First-principles data

| formula | space group | method | result | experimental value |
|---|---|---|---|---|
| monteponite (cadmium monoxide) | - | r²SCAN | lattice parameter a 4.724 Å; volumetric mass density 8.088 g cm⁻³; mean nearest-neighbour distance 2.362 Å; average distance from Cd to its 6 nearest neighbors 2.362 Å | a = 4.695 Å (cubic), density = 8150 kg/m³ (cubic, 298 K) |
| As3 Bi1 Cu4 S4 | No. 6 | GGA-PBEsol | cell volume per atom 20 Å^3/atom | - |